Simulation summary

α-Gd2NCl3, neutral missing Cl atom (4-fold site), 24-atom cell; GGA-PBEsol; net μ_spin per cell 55 μ_B; largest atomic spin magnetic moment 6.783 μ_B